Simulation summary

r²SCAN run on NbC (space group Fm-3m), N trapped at a vacancy of Nb, N next to 5 Nb, host C displaced off the lattice sites finished: shortest N-Nb distance = 2.19 Å, distance of N from the nearest ideal C site (a vacated one) = 0.13 Å, distance of N from the nearest vacated Nb site = 2.4 Å